BaPdAuGe2 in Cmme, strontium incorporated on the barium sublattice, 1 out of 6 / r2SCAN / electronic DOS in a window of about ±0.4 eV centered on the Fermi energy 0.467 states/eV per atom
Ag2ZnSnS4 in I-42m, niobium incorporated on the tin sublattice, 1 out of 4 / N12-SX / calculated E_gap (HOMO-LUMO) 0.623 eV / total spin moment per cell 0.999 μ_B / maximum site-projected spin moment 0.728 μ_B
1T-VSe2, indium incorporated on the vanadium sublattice, 1 out of 9 / rVV10 (remark: doubtful) / total spin moment per cell 0.000 μ_B / maximum site-projected spin moment 0.000 μ_B
SnPtS2Te2 in Pm / r2SCAN+D3(BJ) / a 5.809 Å / unit-cell parameter b 3.848 Å / c lattice constant 6.584 Å
Mo2CrMn3 in R-3m / PBEsol / electronic DOS in a window of about ±0.4 eV centered on the Fermi energy 1.329 states/eV per atom
YbIr, (110) film, ca. 12 Å thick, outermost iridium exchanged for palladium / HSE06 / calculated band gap Eg 0.00 eV
PuIn in P4/mmm, (101) face, 10.5 Å thick layer / BLYP / net spin moment 2.86 μB per atom
Y5ScP2As3Sb in Cm / r2SCAN / transverse elastic wave velocity in the polycrystal 3.260 km/s / elastic Debye temperature θD 370.8 K
BaNi3Ge2 in P6_3/mmc, indium incorporated on the germanium sublattice, 1 out of 12 / HSEsol / electronic DOS in a window of about ±0.4 eV centered on the Fermi energy 0.446 states/eV per atom
Sc2NbSi2 in P4/mbm, (101) face, 13.0 Å thick layer / r2SCAN+SOC (remark: doubtful: it includes the strain energy of another functional's geometry) / specific surface energy 2.03 J/m2
NaInP in P-1 / r2SCAN / modulus of rigidity (Hill average) 17.21 GPa / Young's modulus E in the Hill approximation 44.43 GPa / Voigt-Reuss-Hill Poisson ratio ν_VRH 0.291 / polycrystalline longitudinal elastic wave velocity vl 3.966 km/s / transverse elastic wave velocity in the polycrystal 2.154 km/s / elastic Debye temperature θD 244.1 K
Na2Li2SrP2 in R-3m / r2SCAN / a 4.449 Å / c lattice constant 25.55 Å